Computed values

1. gaseous BMe3(SMe2), name: (dimethyl sulfide)trimethylboron: ωB97M-V//ωB97X-D3(BJ) (remark: not checked against measurements; spin-contaminated; the ion is at best metastable) anion vertical detachment energy (the anion is in loosely held pieces) 3.07 eV